First-principles data

Calculations on Ga3AlCaO7 [P1] with MACE-MPA-0+D3(BJ) (machine-learned potential) yield a formation energy of -2.54 eV per atom.
Calculations on niobium incorporated on the titanium sublattice (NbTi) in TiSiO4 [Cmmm] (1 out of 4) with r²SCAN+rVV10 yield a net spin moment of the cell of 0.970 μB and a largest spin moment on one atom of 0.311 μB.
With DFT-PBE, we obtain for ordered Hf0.5Zr0.5N [P4/mmm] (remark: without LO-TO splitting) a highest zone-center phonon of 501 cm⁻¹.
Calculations on cubic CsPbCl3 [Pm-3m] with rSCAN yield a hole mass (harmonic mean over directions) of 0.208 m_e.
Calculations on beryllium incorporated on the boron sublattice (BeB) in InBaBO3F2 [P-62c] (1 out of 6) with DFT-PBEsol yield a calculated widest gap near the Fermi level of 3.509 eV and a calculated gap between filled and empty levels of 0.000 eV.
With DFT-r2SCAN, we obtain for the (11-20) surface plane of InAgAu3 [P3m1] (4.6 Å thick) (remark: doubtful: it includes the strain energy of another functional's geometry) a surface energy of 0.79 J/m².
Calculations on pyrite-type PdSe2 with revPBE yield a density of states within about 0.4 eV of the Fermi level of 0.557 states/eV per atom.
With DFT-HSE06, we obtain for SnSiGeO6 [P1] a calculated band gap of 4.65 eV.
With DFT (LDA), we obtain for a 2D slab of Al2ZnP2I2 [Fmm2] (1L) (remark: doubtful: it includes the strain energy of another functional's geometry) a formation energy of -0.36 eV per atom.
With revPBE, we obtain for the (11-20) surface plane of ordered Mg0.5Zn0.5O [P3m1] (6.6 Å thick) a calculated band gap of 2.28 eV. When Mg0.5Zn0.5O (alloy) is measured, the band gap is 4.5 eV (film, metastable solid solution).
Calculations on WHfN2 [P-6m2] with DFT-PBE yield a volume of 12.7 Å³ per atom.
Calculations on In3GaP4 [P-43m] with DFT-PBEsol yield a transverse speed of sound in a polycrystal of 2.790 km/s and an elastic Debye temperature of 321.0 K.
With rVV10, we obtain for a 2D slab of Bi3SbTe6 [Cm] (3-layer-thick film) (remark: doubtful) an ionization energy of 5.19 eV.
Calculations on nitrogen incorporated on the oxygen sublattice (NO) (site 4 of 5) in LaP3O9 [C2221] (1 out of 18) with DFT-r2SCAN yield a substitution energy of 5.23 eV.
Calculations on Al2In3P4Sb [Cm] with HSE06@PBE yield a calculated band gap of 1.06 eV.
Calculations on a neutral sulfur-on-molybdenum antisite defect (SMo) in MoWS2Se2 [P-6m2] (24 atoms/cell) with DFT (LDA) (remark: doubtful: the moment doesn't fit the electron count, so bands are partly filled on this k-mesh) yield a net spin moment of the cell of 0.511 μB and a largest spin moment on one atom of 0.105 μB.